First-principles data

clean Rh(111) surface, surface Rh atom (bonded to 9 Rh, and to W of the adsorbate; level with the adsorbate-free surface's top heavy atom) beside reacted WCl6 (split into Cl5W (on Rh) and Cl (on Rh)), coverage 1.01 per nm² by r²SCAN+rVV10 (remark: other products may be lower) -> length of the shortest rhodium–rhodium bond 2.63 Å, maximum bond distance r_max(Rh–Rh) 2.75 Å, bond length between surface Rh and adsorbate W 2.41 Å